DFT results

Compound, Symmetry, System, Method, Average outward relaxation of the first-neighbor shell around the defect [angstrom], Displacement d_max of the most displaced host atom [angstrom]
HfWTi2O8, C2, "neutral Hf-on-Ti antisite, 36-atom cell", r2SCAN meta-GGA, 0.062, 0.132
In4BSb5, Cm, "neutral Sb vacancy (VSb) (next to 4 In), 30 atoms per supercell", r2SCAN meta-GGA, -0.385, 0.880